First-principles data

A (100)-oriented surface of MgPb$_{4}$S$_{4}$Se (No. 12) (film thickness 11.8 Å) was studied in HSE06 hybrid DFT, where its conduction band minimum below the vacuum level equals 2.91 eV.

A (11$\bar{2}$0) thin film of Ga$_{4}$N$_{3}$P (~8 Å thick, indexed on the ordered crystal's axes) was studied in DFT (PBEsol), where its conduction band minimum below the vacuum level equals 4.42 eV.

A (100)-oriented surface of Cs$_{2}$GeCl$_{4}$Br$_{2}$ (No. 139) (film thickness 11.1 Å) was studied in SCAN+rVV10, where its conduction band minimum below the vacuum level equals 4.70 eV.

Within r2SCAN meta-GGA, a (110)-oriented surface of RaSrCdSb$_{2}$ (No. 36) (film thickness 9.4 Å) is found to have a conduction band minimum below the vacuum level of 1.97 eV.